DFT results

Compound	Symmetry	Case	Theory	V/N [Å3/atom]
KCa4AsO3	P-6m2	-1% biaxial strain in the (10-10) plane	MACE-MPA-0 (machine-learned potential)	24
C15 CaPd2	-	P = 4 GPa	revTPSS	18
Ge1 O4 Si1	Cmmm, orthorhombic	-	DFT-LDA	8
Bi1 O2 Sb1 Te2	Cmmm, orthorhombic	P = 4.5 GPa	PET-OMat-S (machine-learned potential)	23
rock-salt VH	-	-	SCAN	8
Mg1 O3 Zn2	Imm2, orthorhombic	-	SevenNet-0 (machine-learned potential)	12
C2 Mo3 N2 Nb1	P3m1, trigonal	ε_biax = +1.2% in the (0001) plane	r²SCAN+D3(BJ)	11
Zr2Br5Cl3	P1	-2.4% biaxial strain in the (010) plane	PET-OMat-S+D3(BJ) (machine-learned potential)	30